First-principles data

MgGa₂TeSe₃ (space group P1), 300 K by r2SCAN+rVV10 => phonon frequency at 50% of cumulative κ_lat (grain size 100 nm) 45 cm-1, phonon frequency at 90% of cumulative κ_lat (grain size 100 nm) 93 cm-1